Sc3Se2S (Immm), (100) surface, 7.5 Å film by N12 → theoretical bandgap energy 0.00 eV
Mg7PbGe4 (Imm2), middle pair by PET-OMat-S (machine-learned potential) (remark: doubtful: the cells may differ in a second way, such as a distortion that only some of them made, so their differences needn't come from the stated change) → pair interaction energy (negative = attractive) -0.737 eV
AuPd3YB (P-31m, trigonal), neutral interstitial B, 36 atoms per supercell by r²SCAN → largest displacement of a host atom 0.535 Å
SnGe3SeTe3 (Pm, monoclinic), Pb on the Sn site, 1 of 4 replaced by r²SCAN0 → theoretical max. energy gap near EF 1.428 eV, theoretical HOMO-LUMO gap 1.428 eV